Computed values

- monoclinic ZrO2 (P21/c), vacancy of Zr next to interstitial H, charge -3, atom: Zr with 7 O at 1.95 to 2.38 Å, 3.0 Å from the defect: r2SCAN ΔSCF (remark: such values missed their lab check, which had only other elements) Zr 3d binding energy shift with respect to the pristine bulk -0.84 eV, initial-state Zr 3d binding-energy shift with respect to the pristine crystal -0.84 eV, core-hole screening component of the zirconium 3d XPS chemical shift vs. the defect-free crystal 0.00 eV
- HfZrO₄ (Pc), (Al_Hf–V_O) defect complex, polar orthorhombic phase, Hf and Zr in alternate (001) planes, charge +1, on the O site with 2 Hf at 2.04 to 2.13 Å and 1 Zr at 2.17 Å, atom: Zr with 6 O at 2.01 to 2.18 Å, 2.4 Å from the defect: PBEsol ΔSCF on r2SCAN geometries (remark: such values missed their lab check, which had only other elements) Zr 3d binding energy shift with respect to the pristine bulk 0.19 eV